DFT results

Formula  Case  Functional  Remark  Result
gaseous BH(OH)⁺  singlet, cation of: hydrido(hydroxo)boron  ωB97X-D3(BJ)  -  energy of zero-point vibrations 0.646 eV; lowest harmonic vibrational wavenumber 213 cm^-1; highest harmonic vibrational frequency 3812 cm^-1
gaseous Ru(CO)3(OH2)⁺  doublet, cation of: aquatricarbonylruthenium  ωB97X-D3(BJ)  -  energy of zero-point vibrations 1.362 eV
gaseous CoCl(CO)⁺  quartet, cation of: carbonylchlorocobalt  ωB97X-D3(BJ)  -  energy of zero-point vibrations 0.231 eV
gaseous MnO(OH)  name: hydroxooxomanganese  ωB97X-D3(BJ)  -  energy of zero-point vibrations 0.363 eV
gaseous AsMe2⁻  singlet, anion of: dimethylarsenic  ωB97X-D3(BJ)  -  energy of zero-point vibrations 1.961 eV
gaseous Ga(NH2)3⁻  doublet, anion of: triamidogallium  ωB97X-D3(BJ)  the ion is at best metastable  energy of zero-point vibrations 2.031 eV
gaseous GaH2(SiMe3)⁻  doublet, anion of: dihydrido(trimethylsilyl)gallium  ωB97X-D3(BJ)  -  energy of zero-point vibrations 3.337 eV
gaseous AlMe2(NHMe)⁻  doublet, anion of: dimethyl(methylamido)aluminium  ωB97X-D3(BJ)  the ion is at best metastable  energy of zero-point vibrations 3.363 eV
gaseous SeO  name: selenium monoxide  ωB97X-D3(BJ)  -  energy of zero-point vibrations 0.062 eV; ω_harm 999 cm^-1
gaseous AlBr3(SMe2)⁺  doublet, cation of: tribromo(dimethyl sulfide)aluminium  ωB97X-D3(BJ)  -  energy of zero-point vibrations 2.236 eV
gaseous TeF2⁺  doublet, cation of: tellurium difluoride  ωB97X-D3(BJ)  -  energy of zero-point vibrations 0.108 eV
gaseous AlMe3(CO)  name: carbonyltrimethylaluminium  ωB97X-D3(BJ)  -  energy of zero-point vibrations 3.099 eV
gaseous TiF4(SMe2)⁻  doublet, anion of: (dimethyl sulfide)tetrafluorotitanium  ωB97X-D3(BJ)  -  energy of zero-point vibrations 2.324 eV
gaseous ZrCl(NH2)3  name: triamidochlorozirconium  ωB97X-D3(BJ)  -  energy of zero-point vibrations 2.054 eV
gaseous SiH2(SMe)⁻  singlet, anion of: dihydrido(methanethiolato)silicon  ωB97X-D3(BJ)  -  energy of zero-point vibrations 1.458 eV; lowest harmonic vibrational wavenumber 153 cm^-1; highest harmonic vibrational frequency 3122 cm^-1
gaseous AlCl2(NH2)  name: amidodichloroaluminium  ωB97X-D3(BJ)  -  energy of zero-point vibrations 0.798 eV; lowest harmonic vibrational wavenumber 150 cm^-1; highest harmonic vibrational frequency 3710 cm^-1